Simulation summary

Within HSEsol, FeCo10Ni (space group Pmm2) is found to have a density of states within about 0.4 eV of the Fermi energy of 0.329 states/eV per atom, a degree of spin polarisation around E_F of -37.69 % and a maximum local spin moment of 3.104 μB.
Within mBEEF, Zr2WGe2 (space group P4/mbm) is found to have a density of states within about 0.4 eV of the Fermi energy of 0.350 states/eV per atom.
W substituting for V in L10 VIr (space group P4/mmm) (1 in 16) was studied in r²SCAN+SOC, where its density of states within about 0.4 eV of the Fermi energy equals 1.001 states/eV per atom.
Within WC, SrRuGe3 (space group I4mm) is found to have a density of states within about 0.4 eV of the Fermi energy of 0.554 states/eV per atom.
Within HSE, a copper atom occupying an iron lattice site in D019 Fe3Ga (space group P6_3/mmc) (1 of 18 replaced) is found to have a density of states within about 0.4 eV of the Fermi energy of 0.349 states/eV per atom, a degree of spin polarisation around E_F of -37.61 %, a M_tot per cell of 45.85 μB and a maximum local spin moment of 2.941 μB.
A neutral Mn vacancy in YMnC2 (space group P63/mmc) (32-atom cell) was studied in HISS, where its density of states within about 0.4 eV of the Fermi energy equals 0.185 states/eV per atom, its degree of spin polarisation around E_F equals -33.62 %, its M_tot per cell equals 23.4 μB and its maximum local spin moment equals 3.671 μB.
ordered Ge2.5Si0.5C (space group Pm) was studied in HSE, where its density of states within about 0.4 eV of the Fermi energy equals 0.088 states/eV per atom.
A rhenium atom occupying a titanium lattice site in TiRh3 (space group Pm-3m) (1 of 8 replaced) was studied in optB88-vdW, where its density of states within about 0.4 eV of the Fermi energy equals 0.782 states/eV per atom.
Within MS-PBEl, LaCrOSe2 (space group C2/m) is found to have a density of states within about 0.4 eV of the Fermi energy of 0.061 states/eV per atom, a degree of spin polarisation around E_F of 66.19 % and a maximum local spin moment of 2.993 μB.
Within GGA-PBEsol, Hf2NbSb (space group P4/mmm) is found to have a density of states within about 0.4 eV of the Fermi energy of 0.664 states/eV per atom, a modulus of rigidity (Hill average) of 73.34 GPa, an aggregate Young's modulus Y (VRH) of 186.7 GPa, a C11 of 213.2 GPa, a C12 of 113.8 GPa and a C13 of 82.26 GPa.
A nitrogen atom occupying a sulfur lattice site (next to 1 Mg and 3 Ti) in Mg2ScTi3S8 (space group R-3m) (1 of 16 replaced) was studied in r²SCAN+SOC (remark: doubtful: the average over energy may be far from the value at the Fermi level itself, and can even change the other way), where its density of states within about 0.4 eV of the Fermi energy equals 0.596 states/eV per atom.
Within GGA-PBEsol, a neutral nitrogen monovacancy in Ti4TaN4 (space group I4/m) (36 atoms per supercell) is found to have a density of states within about 0.4 eV of the Fermi energy of 0.461 states/eV per atom.
Nb substituting for Ti (3-fold site) in Ti2W2C3 (space group R3m) (1 in 8) was studied in GGA-PBEsol, where its density of states within about 0.4 eV of the Fermi energy equals 0.419 states/eV per atom.
Within r²SCAN+D3(BJ), a bismuth atom occupying a hafnium lattice site in HfSnSe2Te2 (space group P-3m1) (1 of 4 replaced) is found to have a density of states within about 0.4 eV of the Fermi energy of 0.218 states/eV per atom.
Hf substituting for Zr in ZrNbN2 (space group P63mc) (12.5% Hf) was studied in LDA (remark: doubtful: the cells may differ in a second way, such as a distortion that only some of them made, so their differences needn't come from the stated change), where its density of states within about 0.4 eV of the Fermi energy equals 0.367 states/eV per atom.
W substituting for Ta in TiTa2Ru6Al3 (space group P-3m1) (12.5% W) was studied in HSE, where its density of states within about 0.4 eV of the Fermi energy equals 0.313 states/eV per atom.
Within r²SCAN+rVV10, Ti2C (space group P-3m1) is found to have a density of states within about 0.4 eV of the Fermi energy of 0.767 states/eV per atom.
Within r²SCAN+SOC, Al substituting for Mg in Ca4MgAu (space group F-43m) (1 in 4) is found to have a density of states within about 0.4 eV of the Fermi energy of 0.803 states/eV per atom.
Within GGA-PBEsol, Hf4Cu4Ge2Si2BiSb3 (space group Fmm2) is found to have a density of states within about 0.4 eV of the Fermi energy of 0.260 states/eV per atom and an energy of mixing ΔE_mix (reference states: Hf2Cu2GeSiSb2 and Hf2Cu2GeSiBi2, both in space group P-4m2) of 1.793 meV per atom.
A neutral tantalum self-interstitial in Ta4SnC2As (space group P-6m2) (32 atoms per supercell) was studied in HSE, where its density of states within about 0.4 eV of the Fermi energy equals 0.296 states/eV per atom.
Within GGA-PBEsol, a neutral Ir-on-Rh antisite in BaRhIrSn2 (space group P4/nmm) (30-atom cell) is found to have a density of states within about 0.4 eV of the Fermi energy of 0.656 states/eV per atom.
Within LDA, InGa3Sb2Bi2 (space group C2) is found to have a density of states within about 0.4 eV of the Fermi energy of 0.084 states/eV per atom.
IrPtGe (space group F-43m) was studied in BEEF-vdW, where its density of states within about 0.4 eV of the Fermi energy equals 0.367 states/eV per atom.
CaY3Si8 (space group P-4m2) was studied in HSE, where its density of states within about 0.4 eV of the Fermi energy equals 0.281 states/eV per atom.